BLYP gives Sb replacing Se (site 1 of 2) in Pb7S2Se3Te2 in P-1 (1 of 6 replaced) (remark: doubtful: it includes the strain energy of another functional's geometry) a substitution energy of 1.94 eV.
hybrid DFT (HSE06) predicts that a CSi7(100) slab in C2/m (film 11.2 angstroms in thickness) has a density of states within about 0.2 eV of the Fermi level of 0.262 states/eV per atom.
hybrid DFT (HSE06) predicts that NiLaO3 in R-3c has a magnetic moment of 0.20 μB per atom.
PET-MAD-S 1.6 (machine-learned potential) gives Sc4Rh2AuCu in R-3m an elastic constant C44 of 44.36 GPa, a Poisson's ratio (Hill average) of 0.335, a longitudinal speed of sound in a polycrystal of 4.740 km/s, a transverse speed of sound in a polycrystal of 2.361 km/s and an elastic Debye temperature of 304.8 K.
vdW-DF-C09 predicts that the (001) surface of Li2WO4-IV in C2/c (12.5 Å film) (remark: doubtful: it includes the strain energy of another functional's geometry) has a surface energy of 0.76 J/m².
hybrid DFT (HSE06) gives PrCsS2 in R-3m a calculated band gap of 0.00 eV.
DFT (r2SCAN) predicts that In replacing Cu in Cu2La2O5 in Pbam (1 of 8 replaced) has a substitution energy of -0.72 eV.
DFT (r2SCAN) gives a Cu3AgNi(11-20) slab in R3m (film 3.9 angstroms in thickness) (remark: doubtful) a density of states within about 0.2 eV of the Fermi level of 0.527 states/eV per atom and a spin polarisation near the Fermi level of -28.35 %.
DFT (PBEsol) gives an InIr2Nb2(100) slab in P4/mbm (film 3.8 angstroms in thickness) a calculated band gap of 0.00 eV.
DFT (PBEsol) gives a neutral Sr-site vacancy (next to 4 Rh and 4 Si) in ordered SrRhGe0.5Si0.5 in P4mm (24-site supercell) a density of states within about 0.4 eV of the Fermi level of 0.543 states/eV per atom.
TM predicts that a CoRuMnV(110) slab in F-43m (film 8.2 angstroms in thickness) (remark: doubtful) has a magnetic moment of 1.03 μB per atom.
vdW-DF2 predicts that Ga replacing Zn (next to 4 Se) in ordered Hg0.5Zn0.5Se0.5Te0.5 in P-4m2 (1 of 8 replaced) (remark: doubtful: it includes the strain energy of another functional's geometry) has a substitution energy of 0.48 eV.
DFT (PBEsol) predicts that a MnRbCs2O4(100) slab in Imm2 (film 12.5 angstroms in thickness) has an ionization energy of 2.66 eV.
HSE06+D3(BJ) gives PtSnS2Te2 in P3m1 a density of states within about 0.4 eV of the Fermi level of 0.203 states/eV per atom, a shear modulus (Hill average) of 16.70 GPa, a Young's modulus (Hill average) of 44.67 GPa, an elastic constant C11 of 102.2 GPa, an elastic constant C12 of 62.19 GPa and an elastic constant C13 of 36.87 GPa.
DFT (PBEsol) predicts that a neutral La-site vacancy in Pt2La2Ca in P4/mbm (30-site supercell) has a density of states within about 0.4 eV of the Fermi level of 0.730 states/eV per atom.
PBEsol+DMFT predicts that fct iron platinum has a largest lasting moment of a d shell in the paramagnet of 2.543 μB and a largest instantaneous moment of a d shell of 2.790 μB.